We ran r2SCAN on a Ga atom (with a share of the trapped electrons; neighbours O at 1.88, 1.94 and 2.08 Å; nearest metal Ga at 2.38 Å; 4.11 Å from the defect) at interstitial H (charge -1; as a hydroxyl; nearest metals Ga at 2.4 Å, Ga at 2.5 Å, Ga at 2.9 Å, Ga at 3.0 Å and Ga at 3.2 Å) in amorphous Ga-Zn oxide (Ga:Zn = 5:1) (remark: such values missed their lab check; a learned potential made the glass; metals trap two of the electrons; includes a lasting rearrangement of the glass) and found that its ⁷¹Ga quadrupolar coupling constant C_Q is -33.8 MHz and its quadrupole asymmetry parameter η is 0.50.
When a Ga atom (bonded to 5 O; 2.91 Å from the defect) at an O vacancy holding two H (charge +2; as one H on metal and a hydroxyl; the missing O was bonded to 1 In, 1 Ga and 1 Zn; nearest metals Ga at 2.1 Å, Zn at 2.2 Å, In at 2.7 Å, Ga at 2.8 Å and Zn at 3.1 Å) in a-InGaZnO (In:Ga:Zn = 1:4:1) is calculated with r2SCAN (remark: such values missed their lab check; a learned potential made the glass), the ⁷¹Ga quadrupolar coupling constant C_Q is -14.9 MHz and the quadrupole asymmetry parameter η is 0.29.
When a Ga atom (bonded to 4 O; 3.57 Å from the defect) at an O vacancy holding two H (charge +2; as one H on metal and a hydroxyl; the missing O was bonded to 2 Ga and 1 Zn; nearest metals Zn at 1.7 Å, Ga at 1.8 Å, Ga at 3.0 Å, Ga at 3.1 Å and Ga at 3.6 Å) in non-crystalline Ga-Zn oxide of metal composition Ga:Zn = 1:1 is calculated with HSE06 on r²SCAN geometries (remark: such values missed their lab check; a learned potential made the glass; includes a lasting rearrangement of the glass), the ⁷¹Ga quadrupolar coupling constant C_Q is -19.3 MHz.
When a Ga atom (bonded to 6 O; 3.81 Å from the defect) at an O vacancy (charge +2; the missing O was bonded to 2 Ga; nearest metals Ga at 1.9 Å, Ga at 2.7 Å, Ga at 2.8 Å, In at 2.8 Å and Ga at 3.1 Å) in non-crystalline In-Ga oxide of metal composition In:Ga = 1:2 is calculated with LAK on r²SCAN geometries (remark: such values missed their lab check; a learned potential made the glass), the ⁷¹Ga quadrupolar coupling constant C_Q is -29.3 MHz.
We ran LAK on r²SCAN geometries on a Ga atom (bonded to 4 O; 2.89 Å from the defect) at an O vacancy with one H 4.1 Å away (charge +1; as H on metal; the missing O was bonded to 3 Ga; the metals nearest to the vacant site are Ga at 2.2 Å, Ga at 2.6 Å, Ga at 2.9 Å, Ga at 3.1 Å and Ga at 3.1 Å) in non-crystalline In-Ga oxide of metal composition In:Ga = 1:5 (remark: such values missed their lab check; a learned potential made the glass) and found that its ⁷¹Ga quadrupolar coupling constant C_Q is 14.7 MHz.
We ran r2SCAN on a Ga atom (bonded to 4 O; 3.64 Å from the defect) at an O vacancy with one H 2.8 Å away (charge -1; as H on metal; the missing O was bonded to 2 Ga and 1 Zn; the metals nearest to the vacant site are Ga at 1.5 Å, Ga at 1.5 Å, Zn at 2.6 Å, Ga at 3.5 Å and Zn at 3.5 Å) in non-crystalline Ga-Zn oxide of metal composition Ga:Zn = 2:1 (remark: such values missed their lab check; a learned potential made the glass; metals trap two of the electrons) and found that its ⁷¹Ga quadrupolar coupling constant C_Q is 12.7 MHz and its quadrupole asymmetry parameter η is 0.74.
We ran LAK on r²SCAN geometries on a Ga atom (bonded to 5 O at 1.87 to 2.01 Å) in a-InGaZnO (In:Ga:Zn = 2:3:1) (defect-free, quenched sample 3) (remark: such values missed their lab check; a learned potential made the glass) and found that its ⁷¹Ga quadrupolar coupling constant C_Q is -7.6 MHz.
When a Ga atom (bonded to 4 O; 3.96 Å from the defect) at interstitial H (charge -1; as H on metal; nearest metals Zn at 1.6 Å, Ga at 1.7 Å, Zn at 3.0 Å, Ga at 3.2 Å and In at 3.3 Å) in non-crystalline InGaZnO4 formed by cooling at 3 kelvin per picosecond is calculated with r2SCAN (remark: such values missed their lab check; a learned potential made the glass; usually not the lowest form at this charge), the ⁷¹Ga quadrupolar coupling constant C_Q is 13.0 MHz and the quadrupole asymmetry parameter η is 0.53.
We ran HSE06 on r²SCAN geometries on a Ga atom (bonded to 5 O; to 4 O without the defect; 2.58 Å from the defect) at an O vacancy holding one H (charge -1; as H on metal; the missing O was bonded to 2 In and 2 Ga; nearest metals In at 1.6 Å, In at 2.0 Å, Ga at 2.2 Å, Ga at 3.0 Å and Ga at 3.3 Å) in non-crystalline In-Ga oxide of metal composition In:Ga = 2:1 (remark: such values missed their lab check; a learned potential made the glass; it may ionize in a larger cell; metals trap two of the electrons, and in HSE06 such forms are almost never as stable as charge +1; includes a lasting rearrangement of the glass) and found that its ⁷¹Ga quadrupolar coupling constant C_Q is 29.4 MHz.
We ran LAK on r²SCAN geometries on a Ga atom (bonded to 4 O; to 5 O without the defect; 2.20 Å from the defect) at an O vacancy (charge +2; the missing O was bonded to 3 Ga; nearest metals Ga at 1.9 Å, Ga at 2.2 Å, Ga at 2.9 Å, Ga at 3.0 Å and Ga at 3.2 Å) in amorphous Ga2O3 (remark: such values missed their lab check; a learned potential made the glass; includes a lasting rearrangement of the glass) and found that its ⁷¹Ga quadrupolar coupling constant C_Q is 18.6 MHz.
We ran r2SCAN on a Ga atom (bonded to 4 O; 3.91 Å from the defect) at interstitial H (charge +1; as a hydroxyl; nearest metals Ga at 2.4 Å, Zn at 2.6 Å, Zn at 2.6 Å, Ga at 2.8 Å and Zn at 3.1 Å) in a-InGaZnO (In:Ga:Zn = 1:3:6) (remark: such values missed their lab check; a learned potential made the glass) and found that its ⁷¹Ga quadrupolar coupling constant C_Q is -13.3 MHz and its quadrupole asymmetry parameter η is 0.47.
When a Ga atom (bonded to 4 O at 1.83 to 1.89 Å) (the higher in coupling of 2 such) in amorphous In-Ga-Zn oxide (In:Ga:Zn = 3:2:1) (defect-free, quenched sample 8) is calculated with r²SCAN with semicore states (remark: such values missed their lab check; a learned potential made the glass), the ⁷¹Ga quadrupolar coupling constant C_Q is 16.7 MHz.
When a Ga atom (bonded to 4 O at 1.80 to 1.91 Å) in non-crystalline Ga-Zn oxide of metal composition Ga:Zn = 1:2 (defect-free, quenched sample 7) is calculated with LAK on r²SCAN geometries (remark: such values missed their lab check; a learned potential made the glass), the ⁷¹Ga quadrupolar coupling constant C_Q is 17.8 MHz.
When a Ga atom (bonded to 5 O; to 4 O without the defect; 3.34 Å from the defect) at an O vacancy with one H 3.3 Å away (charge -1; as H on metal; the missing O was bonded to 2 Ga and 1 Zn; the metals nearest to the vacant site are In at 1.5 Å, Ga at 1.8 Å, Zn at 2.1 Å, In at 3.2 Å and Ga at 3.3 Å) in a-InGaZnO (In:Ga:Zn = 1:2:1) is calculated with HSE06 on r²SCAN geometries (remark: such values missed their lab check; a learned potential made the glass; metals trap two of the electrons, and in HSE06 such forms are almost never as stable as charge +1), the ⁷¹Ga quadrupolar coupling constant C_Q is 12.5 MHz.
When a Ga atom (bonded to 4 O at 1.79 to 1.88 Å) (the higher in coupling of 2 such) in non-crystalline Ga-Zn oxide of metal composition Ga:Zn = 1:5 (defect-free, quenched sample 5) is calculated with r²SCAN with semicore states (remark: such values missed their lab check; a learned potential made the glass), the ⁷¹Ga quadrupolar coupling constant C_Q is 17.5 MHz.